Computed values

Calculations on the reaction [C2H2N3]H* + MoCl5 → [C2H2N3]MoCl4* + HCl at a full inhibitor layer of 1,2,4-triazole (bound by triazole + OH* → C2H2N3* + H2O; 2.7 per nm²), less one molecule per cell, on amorphous Al2O3 with 7.2 OH/nm² (1.11 nm² cell, gas at 10 Pa) with transition-state theory on rev-vdW-DF2//r²SCAN+rVV10 (remark: not checked against measurements; an unconfirmed saddle; one patch of a glass that a learned potential made; the slab has a lower form; with estimated vibrations) yield a log10 of the rate constant from the adsorbed state in s⁻¹ at 400 °C of -9.2. Calculations on the reaction O-H* + MoCl5 → O-MoCl4* + HCl at a full inhibitor layer of acetic acid (bound by AcOH + OH* → C2H3O2* + H2O; 0.7 per nm²) on methylated amorphous SiO2 with 2.8 Si-CH3/nm² and 1.4 OH/nm² (model of SiOCH) (1.45 nm² cell, gas at 10 Pa) with transition-state theory on rev-vdW-DF2//r²SCAN+rVV10 (remark: not checked against measurements; one patch of a glass that a learned potential made; the slab may have a lower form; with estimated vibrations) yield a log10 of the rate constant from the adsorbed state in s⁻¹ at 400 °C of -2.7. With transition-state theory on ωB97M-V//r²SCAN+rVV10, we obtain for the reaction O-[C4H12NSi]* + Hf(NMe2)4 → O-Hf(NMe2)3* + [C4H12NSi]NMe2 (Hf(NMe2)4 = tetrakis(dimethylamido)hafnium) at a full inhibitor layer of bis(dimethylamino)dimethylsilane (bound by SiMe2(NMe2)2 + H* → SiC4H12N* + C2H7N; 2.0 per nm²), less one molecule per cell, on β-Si3N4(0001) with 6.0 OH/nm² and 6.0 NH/nm² (1.50 nm² cell, gas at 10 Pa) (remark: not checked against measurements; a structure isn't fully relaxed; an upper limit; from a constrained structure, not a true saddle; the slab has a lower form; the true top may be higher; with estimated vibrations) a log10 of the rate constant from the adsorbed state in s⁻¹ at 250 °C of -6.7. With transition-state theory on optB88-vdW//r²SCAN+rVV10, we obtain for the reaction O-H* + Ru(EtCp)2 → O-Ru(EtCp)* + EtCpH (Ru(EtCp)2 = bis(ethylcyclopentadienyl)ruthenium) at a full inhibitor layer of bis(dimethylamino)dimethylsilane (bound by SiMe2(NMe2)2 + H* → SiC4H12N* + C2H7N; 2.3 per nm²) on hydroxylated (-111) surface of monoclinic ZrO2, with 4.5 bridging OH groups per nm² (1.33 nm² cell, gas at 10 Pa) (remark: not checked against measurements; from a constrained structure, not a true saddle; the reference layer relaxed to a lower form; with estimated vibrations) a log10 of the rate constant from the adsorbed state in s⁻¹ at 250 °C of -52.5. With transition-state theory on rev-vdW-DF2//r²SCAN+rVV10, we obtain for the reaction C5H13O2Si* + H2O → C5H14O3Si + H* at a full inhibitor layer of trimethoxy(propyl)silane (bound by Si(nPr)(OMe)3 + H* → SiC5H13O2* + CH4O; 1.6 per nm²) on amorphous Ta2O5 with 4.7 OH/nm² (1.27 nm² cell, gas at 10 Pa) (remark: r2SCAN+rVV10 missed its lab check on layers' densities and losses; one patch of a glass that a learned potential made; other bonds change too; the slab has a lower form; with estimated vibrations) a log10 of the rate constant from the adsorbed state in s⁻¹ at 250 °C of -10.8. Calculations on the reaction O-H* + RuCpEt(CO)2 → O-Ru(C5H5)(CO)2* + C2H6 (RuCpEt(CO)2 = dicarbonyl(cyclopentadienyl)(ethyl)ruthenium) on Cu2O(100) with 5.6 bridging OH per nm² (a model of copper's native oxide) (1.43 nm² cell, gas at 10 Pa) with transition-state theory on rev-vdW-DF2//r²SCAN+rVV10 (remark: this method missed its lab check on sticking probabilities; with estimated vibrations) yield a log10 of the rate constant from the adsorbed state in s⁻¹ at 250 °C of -3.4. Calculations on the reaction HfCpCl3 → Hf(C5H5)Cl2* + Cl* (opening one of the surface's Si-Si bonds; HfCpCl3 = trichloro(cyclopentadienyl)hafnium) on Si(100)-(2×1), with one H on each dimer atom (1.18 nm² cell, gas at 10 Pa) with transition-state theory on HSE06-D3(BJ)//r²SCAN+rVV10 (remark: r2SCAN+rVV10 missed its lab check on sticking probabilities; with estimated vibrations) yield a log10 of the rate constant from the adsorbed state in s⁻¹ at 250 °C of -4.6. Calculations on the reaction [C8H10N]* + Ru(EtCp)2 → EtCp* + [C8H10N]Ru(EtCp)* (Ru(EtCp)2 = bis(ethylcyclopentadienyl)ruthenium) at a full inhibitor layer of N,N-dimethylaniline (bound by PhNMe2 → C8H10N* + ½ H2; 1.9 per nm²) on clean ruthenium (0001) surface (1.57 nm² cell, gas at 10 Pa) with transition-state theory on rev-vdW-DF2//r²SCAN+rVV10 (remark: not checked against measurements; a structure isn't fully relaxed; from a constrained structure, not a true saddle; with estimated vibrations) yield a log10 of the rate constant from the adsorbed state in s⁻¹ at 250 °C of -48.4. Calculations on the reaction Hf(MeCp)2Me(OMe) → Hf(MeCp)2(OMe)* + Me* (Hf(MeCp)2Me(OMe) = methoxo(methyl)bis(methylcyclopentadienyl)hafnium) on amorphous HfO2 with 6.7 OH per nm² (1.19 nm² cell, gas at 10 Pa) with transition-state theory on rev-vdW-DF2//r²SCAN+rVV10 (remark: this method missed its lab check on sticking probabilities; a lower path may exist; one patch of a glass that a learned potential made; other bonds change too; with estimated vibrations) yield a log10 of the rate constant from the adsorbed state in s⁻¹ at 250 °C of -5.1. With transition-state theory on HSE06-D3(BJ)//r²SCAN+rVV10, we obtain for the reaction MoO2Br2 → MoO2Br* + Br* on a-MoO3 surface (4.1 OH nm⁻²) representing the native oxide of molybdenum (1.46 nm² cell, gas at 10 Pa) (remark: r2SCAN+rVV10 missed its lab check on sticking probabilities; from a constrained structure, not a true saddle; one patch of a glass that a learned potential made; with estimated vibrations) a log10 of the rate constant from the adsorbed state in s⁻¹ at 250 °C of 7.2. Calculations on the reaction MoO2Cl2 → MoO2Cl* + Cl* at a full inhibitor layer of trimethoxy(propyl)silane (bound by Si(nPr)(OMe)3 → SiC5H13O2* + CH2O* + ½ H2; 2.0 per nm²) on clean molybdenum (110) surface (1.54 nm² cell, gas at 10 Pa) with transition-state theory on optB88-vdW//r²SCAN+rVV10 (remark: not checked against measurements; from a constrained structure, not a true saddle; the adsorbed precursor is ionized, so this holds only at about one per cell; the inhibitors move aside, over an unknown barrier; the top may be a constrained point on the way into the layer; with estimated vibrations) yield a log10 of the rate constant from the adsorbed state in s⁻¹ at 400 °C of 7.1. With transition-state theory on rev-vdW-DF2//r²SCAN+rVV10, we obtain for the reaction [S]* + Ru(EtCp)2 → EtCp* + [S]Ru(EtCp)* (Ru(EtCp)2 = bis(ethylcyclopentadienyl)ruthenium) at a full inhibitor layer of butanethiol (bound by BuSH → C4H9* + S* + ½ H2; 2.7 per nm²) on clean tungsten (110) surface (1.48 nm² cell, gas at 10 Pa) (remark: not checked against measurements; an unconfirmed saddle; with estimated vibrations) a log10 of the rate constant from the adsorbed state in s⁻¹ at 250 °C of -14.6. Calculations on the reaction Hf(NMe2)4 → Hf(NMe2)3* + NMe2* (Hf(NMe2)4 = tetrakis(dimethylamido)hafnium) at a full inhibitor layer of 3-hexyne (bound by hexyne → C6H9* + H*; 2.6 per nm²) on bare C54 TiSi2(001) surface (1.57 nm² cell, gas at 10 Pa) with transition-state theory on rev-vdW-DF2//r²SCAN+rVV10 (remark: not checked against measurements; the slab has a lower form; with estimated vibrations) yield a log10 of the rate constant from the adsorbed state in s⁻¹ at 250 °C of -16.2. With transition-state theory on rev-vdW-DF2//r²SCAN+rVV10, we obtain for the reaction [C6H17N2Si]* + CoCp2 → C5H5* + [C6H17N2Si]Co(C5H5)* (CoCp2 = bis(cyclopentadienyl)cobalt) at a full inhibitor layer of bis(dimethylamino)dimethylsilane (bound by SiMe2(NMe2)2 → SiC6H17N2* + ½ H2; 0.7 per nm²) on clean cobalt (0001) surface (1.47 nm² cell, gas at 10 Pa) (remark: not checked against measurements; with estimated vibrations) a log10 of the rate constant from the adsorbed state in s⁻¹ at 250 °C of -1.2. With transition-state theory on optB88-vdW//r²SCAN+rVV10, we obtain for the reaction butanal → C4H7O* + H* (by C-H scission) on TiN(111) with a full monolayer of O at the next-layer N lattice sites and 1/3 ML H bonded to O (0.93 nm² cell, gas at 10 Pa) (remark: r2SCAN+rVV10 missed its lab check on sticking probabilities; a lower path may exist; with estimated vibrations) a log10 of the rate constant from the adsorbed state in s⁻¹ at 250 °C of -21.0. With transition-state theory on rev-vdW-DF2//r²SCAN+rVV10, we obtain for the reaction SiMe3(NMe2) → SiMe3* + NMe2* (SiMe3(NMe2) = (dimethylamino)trimethylsilane) on bare NiSi(010), in the setting Pnma, whose b is the shortest axis (1.13 nm² cell, gas at 10 Pa) (remark: this method missed its lab check on sticking probabilities; the slab has a lower form) a log10 of the rate constant from the adsorbed state in s⁻¹ at 250 °C of 2.9. Calculations on the reaction Ru(CO)3(tmm·H)* + H2 → RuH(CO)3* + tmm·H2 on a-TiO2 with chemisorbed Ru(CO)3(tmm·H) (OH: 4.1 nm⁻², bound through O, formed from Ru(tmm)(CO)3 + O-H*) (1.46 nm² cell, gas at 10 Pa) with transition-state theory on rev-vdW-DF2//r²SCAN+rVV10 (remark: not checked against measurements; one patch of a glass that a learned potential made; with estimated vibrations) yield a log10 of the rate constant from the adsorbed state in s⁻¹ at 250 °C of 0.0.